First-principles data

Within LC-ωPBE-D3(BJ)/SMD//B3LYP-D4 with no outer waters and a literature proton hydration energy, WO2Cl(OH)2(H2O)- + Cl- + H+ = WO2Cl2(OH)(H2O)- + H2O (aqueous) (remark: not checked against measurements, and ωB97M-V/SMD's mean absolute error on binding constants is 8.1 log units) is found to have a log_10 K (25 °C) of 6.2. ligand substitution in aqueous medium ([TaO(OH)3(H2O)2] + C3H7NO3 ⇄ [Ta(C3H6NO3)(OH)4] + 2 H2O) (ligand, in any protonation state: L-serinate) was studied in ωB97M-V/SMD//B3LYP-D4 with 12 explicit outer waters plus a DLPNO-CCSD(T) correction found without them (remark: not checked against measurements, and ωB97M-V/SMD's mean absolute error on binding constants is 1.8 log units), where its log_10 K (25 °C) equals -2.3. Within ωB97M-V/SMD//B3LYP-D4 with no outer waters and a literature proton hydration energy, [Zr(OH)4(H2O)2](aq) + HCO3⁻(aq) + H⁺(aq) ⇌ [Zr(CO3)(OH)2(H2O)3](aq) + H2O (ligand, in any protonation state: carbonate) (remark: not checked against measurements, and ωB97M-V/SMD's mean absolute error on binding constants is 8.1 log units) is found to have a log_10 K (25 °C) of 10.1 and a standard reaction Gibbs energy at 25 °C of -57.6 kJ/mol. the aqueous equilibrium [Ge(OH)6]²⁻ + HF ⇌ [GeF(OH)5]²⁻ + H2O was studied in r2SCAN-D4/SMD//B3LYP-D4 with no outer waters (remark: not checked against measurements, and ωB97M-V/SMD's mean absolute error on binding constants is 8.1 log units), where its log_10 K (25 °C) equals 11.8. Within ωB97M-V/SMD//B3LYP-D4 with 12 explicit outer waters, the reaction [Si(C2O4)(OH)3]⁻ + C2H2O4 ⇌ [Si(C2O4)2(OH)(H2O)]⁻ + H2O in aqueous solution (ligand, in any protonation state: oxalate) (remark: not checked against measurements, and ωB97M-V/SMD's mean absolute error on binding constants is 1.8 log units) is found to have a log_10 K (25 °C) of 3.5 and a standard reaction Gibbs energy at 25 °C of -20.2 kJ/mol. Within ωB97M-V/C-PCM//B3LYP-D4 with no outer waters, the reaction [NbO(OH)4(H2O)]⁻ + H2O2 ⇌ [NbO(O2)(OH)2(H2O)2]⁻ + H2O in aqueous solution (ligand, in any protonation state: peroxide) (remark: not checked against measurements, and ωB97M-V/SMD's mean absolute error on binding constants is 8.1 log units) is found to have a log_10 K (25 °C) of 4.9. Within PBE0-D3(BJ)/SMD//B3LYP-D4 with 12 explicit outer waters, ligand substitution in aqueous medium ([Hf(C3H2O4)(OH)2(H2O)4] + C3H4O4 ⇄ [Hf(C3H2O4)2(H2O)3] + 3 H2O) (ligand, in any protonation state: malonate) (remark: not checked against measurements, and ωB97M-V/SMD's mean absolute error on binding constants is 1.8 log units) is found to have a log_10 K (25 °C) of 13.2. Within LC-ωPBE-D3(BJ)/SMD//B3LYP-D4 with no outer waters, the complexation reaction [B(OH)3] + H4SiO4 ⇌ [B(H3SiO4)(OH)2] + H2O in aqueous medium (ligand, in any protonation state: silicate) (remark: not checked against measurements, and ωB97M-V/SMD's mean absolute error on binding constants is 8.1 log units) is found to have a log_10 K (25 °C) of -1.6. the aqueous equilibrium [HfF(OH)(H2O)5]²⁺ + HF ⇌ [HfF2(H2O)6]²⁺ was studied in PBE0-D3(BJ)/SMD//B3LYP-D4 with 12 explicit outer waters (remark: not checked against measurements, and ωB97M-V/SMD's mean absolute error on binding constants is 1.8 log units), where its log_10 K (25 °C) equals 0.8. the complexation reaction [Si(OH)4] + C2H4O2 ⇌ [Si(C2H3O2)(OH)3] + H2O in aqueous medium (ligand, in any protonation state: acetate) was studied in r2SCAN-D4/SMD//B3LYP-D4 with no outer waters (remark: not checked against measurements, and ωB97M-V/SMD's mean absolute error on binding constants is 8.1 log units), where its log_10 K (25 °C) equals -3.5. the reaction [Sb(OH)4]⁻ + H4SiO4 ⇌ [Sb(H2SiO4)(OH)2(H2O)]⁻ + H2O in aqueous solution (ligand, in any protonation state: silicate) was studied in ωB97M-V/C-PCM//B3LYP-D4 with no outer waters (remark: not checked against measurements, and ωB97M-V/SMD's mean absolute error on binding constants is 8.1 log units), where its log_10 K (25 °C) equals 1.9. the aqueous equilibrium [Si(C2O4)(OH)4]²⁻ + C2H2O4 ⇌ [Si(C2O4)2(OH)2]²⁻ + 2 H2O (ligand, in any protonation state: oxalate) was studied in PBE0-D3(BJ)/SMD//B3LYP-D4 with no outer waters (remark: not checked against measurements, and ωB97M-V/SMD's mean absolute error on binding constants is 8.1 log units), where its log_10 K (25 °C) equals 19.2. the reaction [SiO(OH)3]⁻ + C2H4O3 ⇌ [Si(C2H2O3)(OH)3]⁻ + H2O in aqueous solution (ligand, in any protonation state: glycolate) was studied in ωB97M-V/C-PCM//B3LYP-D4 with no outer waters (remark: not checked against measurements, and ωB97M-V/SMD's mean absolute error on binding constants is 8.1 log units), where its log_10 K (25 °C) equals 12.1. Within ωB97M-V/C-PCM//B3LYP-D4 with no outer waters, the complexation reaction [Hf(OH)4(H2O)2] + C2H2O4 ⇌ [Hf(C2O4)(OH)2(H2O)3] + H2O in aqueous medium (ligand, in any protonation state: oxalate) (remark: not checked against measurements, and ωB97M-V/SMD's mean absolute error on binding constants is 8.1 log units) is found to have a log_10 K (25 °C) of 13.8. Within ωB97M-V/C-PCM//B3LYP-D4 with no outer waters, ligand substitution in aqueous medium ([MoO2(OH)2(H2O)] + C6H8O7 ⇄ [MoO2(C6H7O7)(OH)] + 2 H2O) (ligand, in any protonation state: citrate) (remark: not checked against measurements, and ωB97M-V/SMD's mean absolute error on binding constants is 8.1 log units) is found to have a log_10 K (25 °C) of 5.3. the reaction [TeO(OH)5]⁻ + C2H5NO2 ⇌ [TeO(C2H4NO2)(OH)4]⁻ + H2O in aqueous solution (ligand, in any protonation state: glycinate) was studied in PBE0-D3(BJ)/SMD//B3LYP-D4 with no outer waters (remark: not checked against measurements, and ωB97M-V/SMD's mean absolute error on binding constants is 8.1 log units), where its log_10 K (25 °C) equals -2.2.